First-principles data

Formula; Case; Theory; Remark; ¹⁷O quadrupole coupling constant (C_Q) [MHz]
InGaZnO4 in a low-density amorphous state at 5.24 g/cm³; "O atom (bonded to 1 In, 1 Ga and 1 Zn; 3.96 Å from the defect) at an O vacancy holding one H (charge +1; as H on metal; the missing O was bonded to 1 In, 1 Ga and 1 Zn; nearest metals Zn at 1.8 Å, In at 2.0 Å, Ga at 2.8 Å, Zn at 3.0 Å and Zn at 3.3 Å)"; HSE06 on r²SCAN geometries; "such values missed their lab check; a learned potential made the glass; the structure isn't a minimum in HSE06"; 4.01